Simulation summary

Compound & Space group & System & Functional & Remark & Result \\
\hline
MoCl$_{2}$(NH$_{2}$) → MoCl$_{2}$ + NH$_{2}$ (gas phase) & - & - & PBE0-D3(BJ)//ωB97X-D3(BJ) & not checked against measurements & bond dissociation energy (BDE) at 0 K 3.60 eV \\
cadmium–iridium neutral-atom pair in isolation & - & lowest electronic state found, head-on collision, by centre-of-mass energy & scalar-relativistic PBE0 & not checked against measurements; lacks spin-orbit coupling, which matters here & distance of closest approach at 1 eV 2.116 Å; distance of closest approach at 3 eV 1.979 Å; distance of closest approach at 10 eV 1.764 Å; distance of closest approach at 30 eV 1.517 Å; distance of closest approach at 100 eV 1.237 Å \\
IrAl (CsCl prototype), Σ3 (111)[1$\bar{1}$0] symmetric tilt grain boundary, Cl on Al site & - & one solute atom per 0.62 nm² & DFT (r2SCAN) & not checked against measurements & E$_{seg}$ at the most stable segregation site, relative to a substitutional site in bulk IrAl (negative if bound) -2.12 eV \\
α-cristobalite SiO$_{2}$ (101) with silanol number α$_{OH}$ = 4.9 nm⁻² (single silanols) & - & O atom (in a molecule with no bond to the surface; bonded to C; accepting 2 H bonds from O) of intact adsorbed acetylacetone (enol), coverage 0.61 per nm² & PBEsol ΔSCF on r²SCAN+rVV10 geometries & not checked against measurements & O 1s binding energy minus that of O bonded to C in gaseous acetylacetone 0.58 eV \\
Pt2Si & I4/mmm & (301) surface, outer planes as cut: Si/Pt/Pt/Si at depths of 0.0/0.3/1.0/1.3 Å, axes: 4.0 × 4.0 × 6.0 Å & RPBE//rev-vdW-DF2 & not checked against measurements & surface energy per unit area (at mid-range chemical potentials) 1.43 J m⁻² \\
gaseous AlBrI⁺ & - & singlet, cation of: bromoiodoaluminium & ωB97X-D3(BJ) & - & Al-Br internuclear distance 2.145 Å; Al-I internuclear distance 2.333 Å; angle Br-Al-I 180 deg \\
pristine m-HfO$_{2}$($\bar{1}$11) surface & - & band of the C-H stretch of CH3 bonded to N (mixed with the symmetric C-H stretch of CH3 bonded to Si; the 2nd highest in wavenumber of 3 such; one mode per cell) at the reacting site after the step SiMe3(NMe2) → SiMe3* + NMe2*, 1.3 nm² cell & r²SCAN+rVV10 & the product may have lower forms & mean internuclear distance r of the bonds taking part in the stretch 1.095 Å; Cartesian interatomic force constant along the bond 28.8 eV/Å² \\
RuCl2(CO) adsorbed on Ru(0001) precovered with 9.8 O per nm² & - & 1.02 nm² cell & RPBE//rev-vdW-DF2 & the same calculation in rev-vdW-DF2 missed its lab check on clean surfaces; the layer rearranges into a higher form than its reference, and a lower one may exist & formation energy relative to Ru(s), CH$_{4}$(g), H$_{2}$O(g), HCl(g) and H$_{2}$(g) 2.71 eV \\
(0001) face of beta-Si$_{3}$N$_{4}$ bearing 6.0 OH and 6.0 NH species per square nanometre & - & surface O atom (bonded to Si, and to Hf of the adsorbate; accepting an H bond from N; 0.1 Å above the adsorbate-free surface's top heavy atom) beside reacted Hf(NMe2)4 (turned into C8H25HfN4 (with H from the slab, on O)), coverage 0.67 per nm² & r²SCAN ΔSCF on r²SCAN+rVV10 geometries & its lab check passed, but had no case like this; the surface is metastable, as it has a lower form; other products may be lower & O 1s XPS peak position on a binding-energy scale zeroed at the adsorbate-free surface's vacuum level and calibrated with one measured line 535.75 eV \\
SiH3Cl adsorbed on bare α-Al2O3(0001) & - & coverage 0.73 per nm², reacted: split into SiH3 (on O) and Cl (on Al), 1 Si-Cl bond opened & rev-vdW-DF2//r²SCAN+rVV10 & not checked against measurements; other products may be lower & reactive adsorption energy relative to the gas-phase molecule (negative = exothermic) -1.82 eV \\
wurtzite ZnO & P63mc & Al on Zn's site next to a vacancy of Zn, in its lowest form at each charge & DD-r²SCAN & its two charges lie on unlike sites or axes; not checked against measurements & donor level (+1/0) above E$_{v}$ 0.89 eV; pressure coefficient of the energy separation from the VBM up to the (+1/0) level -19 meV/GPa; shift per unit pressure of the (+1/0) trap depth measured from the conduction band edge, E$_{C}$ − E$_{T}$ 35 meV/GPa \\
diamond cubic Si & Fd-3m & Al on Si's site next to interstitial C, charge -1, atom: Si with 1 C at 1.80 Å, 3 Si at 2.33 to 2.44 Å and 1 Al at 2.63 Å, 1.8 Å from the defect & PBEsol ΔSCF on r²SCAN geometries & such values missed their lab check; one k-point can split like atoms by about 0.3 eV; the frozen core may make Si's shifts 10 to 20% too large & E$_{B}$(Si 2p) − E$_{B}$(Si 2p, perfect crystal) -0.18 eV \\
an adlayer of AlCl on Pt(111) & - & 1.29 nm² cell & rev-vdW-DF2 & not checked against measurements & average chemisorption or physisorption energy per adsorbate at 0.8 per nm², negative if bound -3.89 eV; average chemisorption or physisorption energy per adsorbate at 3.1 per nm², negative if bound -3.87 eV; average chemisorption or physisorption energy per adsorbate at 4.7 per nm², negative if bound -3.85 eV; average chemisorption or physisorption energy per adsorbate at 6.2 per nm², negative if bound -3.82 eV; average chemisorption or physisorption energy per adsorbate at 7.8 per nm², negative if bound -3.77 eV; average chemisorption or physisorption energy per adsorbate at 10.9 per nm², negative if bound -3.29 eV \\
amorphous In-Ga-O with In:Ga = 1:5 & - & O atom (bonded to 3 Ga at 1.84 to 2.10 Å), defect-free, quenched sample 2 & r²SCAN with semicore states & such values missed their lab check; a learned potential made the glass & ¹⁷O NMR quadrupolar coupling parameter C_Q 4.12 MHz \\
NH$_{2}$ adlayer on the Si-terminated PtSi(011) surface (axes b < a < c) & - & 1.58 nm² cell & RPBE//rev-vdW-DF2 & not checked against measurements & E$_{f}$ per adsorbate at 0.6 nm⁻² (average, referenced to NH$_{3}$(g) and H$_{2}$(g)) -0.84 eV; E$_{f}$ per adsorbate at 2.5 nm⁻² (average, referenced to NH$_{3}$(g) and H$_{2}$(g)) -0.84 eV; E$_{f}$ per adsorbate at 5.1 nm⁻² (average, referenced to NH$_{3}$(g) and H$_{2}$(g)) -0.85 eV \\
gaseous HfCp(NMe2)3 & - & - & PBE0-D3(BJ) & - & r$_{min}$(Hf–C), centre to ligand 2.515 Å; longest Hf-C bond length, centre to ligand 2.555 Å; R(Hf-N), central atom-ligand 2.044 Å; intrinsic atomic orbital partial charge on the central hafnium 1.34 e; QTAIM atomic charge q(Hf) at the central atom 2.39 e \\